DFT results

Crystal; Functional; Remark; Ta-N distance in the transition state (breaking bond) [Å]; Magnitude of the transition state's imaginary frequency (rigid slab) [cm-1]; Net Bader charge on the adsorbate in the transition state [e]; Zero-point correction to the forward barrier [eV]
fragmentation Ta(NH3)F2(a) → TaF2(a) + NH3(a) on (10-11)-oriented ε-TaN with nitrogen termination; rev-vdW-DF2; the barrier may be too low, as DFT didn't follow the whole path; 2.90; 84; 0.43; -0.02